rhombohedral RaSrSeTe (R3m) | SCAN+rVV10 | ΔE_f -2.07 eV/atom
hexagonal Ti₃AsN (P6₃/mmc) | AM05 (remark: doubtful: it includes the strain energy of another functional's geometry) | ΔE_f -0.99 eV/atom
hexagonal LaHBr₂ (P6₃/mmc) | HSE06+D3(BJ) | ΔE_f -1.97 eV/atom
tetragonal SrScPt₂Zn intermetallic (I4̄m2) | DFT-PBEsol | ΔE_f -0.84 eV/atom
LaAgZnAl2 (Imm2) | DFT (r2SCAN) | ΔE_f -0.42 eV/atom
monoclinic tantalum vanadium nitride (Ta₂VN₃) (Cm) | DFT (r2SCAN) | ΔE_f -1.32 eV/atom
TiGe (P63/mmc) | RPA@r2SCAN | ΔE_f -0.49 eV/atom
rhombohedral NaYSeTe (R3m) | WC | ΔE_f -1.52 eV/atom
BaSr2NiO4 (C2/c) | DFT-PBEsol | ΔE_f -2.23 eV/atom
rhombohedral ordered Mg₀.₂Hg₀.₈S₀.₆Te₀.₄ (R3m) | DFT-PBEsol | ΔE_f -0.27 eV/atom
Fr2AgBiBr6 (Fm-3m) | PET-MAD-S 1.6 (machine-learned potential) | ΔE_f -1.40 eV/atom
monoclinic Au₂HgSiS₃Te (Cm) | hybrid DFT (HSE06) | ΔE_f -0.23 eV/atom
orthorhombic barium tin fluoride (BaSn₂F₆) (Immm) | r2SCAN+rVV10 | ΔE_f -2.94 eV/atom
ZnAg (P-3m1) | RPA@r2SCAN | ΔE_f -0.03 eV/atom; vs lab value: ZnAg (phase not stated): formation enthalpy -14.2 kJ/mol (298 K)
monoclinic ordered Ba₀.₈₇₅Sr₀.₁₂₅Si₂ (Pm) | DFT (LDA) (remark: doubtful: it includes the strain energy of another functional's geometry) | ΔE_f -0.37 eV/atom
tetragonal Sc₂PtPd intermetallic (P4/mmm) | TM | ΔE_f -0.97 eV/atom